DFT results

crystal  symmetry  method  remark  energy relative to the 1T phase [meV per atom]
SiTe2  No. 205  HISS  doubtful: it includes the strain energy of another functional's geometry  254.1
TiTe2  Pa-3  HSE06+D3(BJ)  doubtful: it includes the strain energy of another functional's geometry  126.6